Simulation summary

C20H8S2 in P2_1/c, no. 14, at 4.5 GPa; SCAN+rVV10; m_e* 2.58 m_e
CaF2 in Fm-3m, no. 225; HSE03; m_e* 0.55 m_e
SiI3 in R-3, no. 148; mTASK; m_e* 1.98 m_e
C5H10N2O5 in C2/c, no. 15, at 1 GPa; rVV10; m_e* 6.98 m_e